Simulation summary

| crystal | space group | theory | result |
|---|---|---|---|
| La3FeGaS7 | #173 | r²SCAN and HSE06 | stiffness coefficient c11 101 GPa; stiffness coefficient c12 43.3 GPa; stiffness coefficient c13 47.7 GPa; stiffness coefficient c33 65.5 GPa; stiffness coefficient c44 33.3 GPa |
| Cu2MgSiTeSe3 | #8 | r2SCAN meta-GGA | stiffness coefficient c46 -0.7 GPa |
| Ag2CdSiTe3Se | #8 | r²SCAN+rVV10 and r²SCAN | stiffness coefficient c11 68.4 GPa; stiffness coefficient c12 30.7 GPa; stiffness coefficient c13 40.2 GPa; stiffness coefficient c22 72.5 GPa; stiffness coefficient c23 40.8 GPa; stiffness coefficient c33 56.6 GPa |
| SrAg2SnS4 | #23 | r2SCAN meta-GGA | stiffness coefficient c11 100 GPa; stiffness coefficient c12 37.6 GPa; stiffness coefficient c13 32.5 GPa; stiffness coefficient c22 47.1 GPa; stiffness coefficient c23 29.1 GPa; stiffness coefficient c33 53.6 GPa |